According to GAM, Mg6SSe5 (0 1 0) (space group C2/m) (film thickness 17.2 Å) has an E_surf of 0.54 J m⁻².
According to SG4, the (001) surface of Ta6W5Al (space group Immm) (20.5 Å film) (remark: doubtful: it includes the strain energy of another functional's geometry) has an E_surf of 3.29 J m⁻².
According to LDA, intermetallic Nb8Au (1 1 0) (space group I4/mmm) (film thickness 20.5 Å) (remark: doubtful: it includes the strain energy of another functional's geometry) has an E_surf of 2.95 J m⁻².
According to HSE06, GeHf4N2P (11-20) (space group P-6m2) (film thickness 4.9 Å) (remark: doubtful: it includes the strain energy of another functional's geometry) has an E_surf of 1.83 J m⁻².
At the r²SCAN+rVV10 level, intermetallic NiBi2 (1 1 0) (space group Pa-3) (film thickness 6.9 Å) (remark: doubtful: it includes the strain energy of another functional's geometry) shows an E_surf of 0.70 J m⁻².
At the PBEsol level, intermetallic VCr8 (1 0 0) (space group I4/mmm) (film thickness 8.5 Å) (remark: doubtful: a missing or small moment may come from starting with too little spin, or none) shows an E_surf of 4.07 J m⁻².
At the HSE06 level, intermetallic MgPd2 (0 0 1) (space group Pnma) (film thickness 8.1 Å) (remark: doubtful: it includes the strain energy of another functional's geometry) shows an E_surf of 1.43 J m⁻².
At the MACE-MPA-0 (machine-learned potential) level, the (100) surface of MgPtIn (space group I4mm) (5.2 Å film) shows an E_surf of 1.08 J m⁻².
At the PBEsol level, intermetallic Mn3Pt (1 1 1) (space group Pm-3m) (film thickness 6.2 Å) (remark: doubtful) shows an E_surf of 2.48 J m⁻².
At the PET-OMat-S (machine-learned potential) level, intermetallic Mn3Sn (0001) (space group P63/mmc) (film thickness 6.4 Å) shows an E_surf of 1.39 J m⁻².
At the PBEsol level, intermetallic TiPt2 (0 1 0) (space group Immm) (film thickness 9.4 Å) shows an E_surf of 2.80 J m⁻².
At the PET-OMat-S (machine-learned potential) level, the (001) surface of NbVB (space group I4/mmm) (6.5 Å film) shows an E_surf of 2.48 J m⁻².
At the PBEsol level, intermetallic Rh8Sn (1 1 0) (space group I4/mmm) (film thickness 11.5 Å) shows an E_surf of 2.73 J m⁻².
According to BLYP, intermetallic WRu2Zn (1 1 0) (space group Fm-3m) (film thickness 8.6 Å) (remark: doubtful: it includes the strain energy of another functional's geometry) has an E_surf of 1.87 J m⁻².
According to PET-MAD-S 1.6 (machine-learned potential), NPTi3 (1 1 0) (space group Cmcm) (film thickness 9.1 Å) has an E_surf of 2.45 J m⁻².
At the SevenNet-l3i5 (machine-learned potential) level, a (1 0 0)-oriented surface of strontium copper arsenide SrCu2As2 (space group P4/nmm) (film thickness 8.5 Å) shows an E_surf of 0.55 J m⁻².
According to MACE-MPA-0 (machine-learned potential), intermetallic Pt3Ni4 (0 1 0) (space group Immm) (film thickness 7.1 Å) has an E_surf of 2.14 J m⁻².
At the r²SCAN level, intermetallic IrGaAl4 (0 1 0) (space group I41/amd) (film thickness 10.5 Å) shows an E_surf of 1.43 J m⁻².
According to r²SCAN+SOC, the (100) surface of TaSiP (space group P4/nmm) (8.5 Å film) has an E_surf of 2.13 J m⁻².
At the r²SCAN level, intermetallic V7Rh (1 0 0) (space group I4/mmm) (film thickness 10.4 Å) shows an E_surf of 2.81 J m⁻².
At the MS0 level, intermetallic PdAu4Ag4 (1 0 0) (space group I4/mmm) (film thickness 8.6 Å) (remark: doubtful: it includes the strain energy of another functional's geometry) shows an E_surf of 1.23 J m⁻².
According to r²SCAN, ordered Ge0.5Si0.5O2 (0 0 1) (space group P21/c) (film thickness 7.0 Å) has an E_surf of 1.89 J m⁻².
At the r²SCAN level, L1₂-ordered AgPd3 (1 1 1) (film thickness 11.3 Å) shows an E_surf of 1.37 J m⁻².
According to r²SCAN+rVV10, intermetallic MgRuIn2 (0 1 0) (space group Cmcm) (film thickness 10.5 Å) (remark: doubtful: it includes the strain energy of another functional's geometry) has an E_surf of 0.94 J m⁻².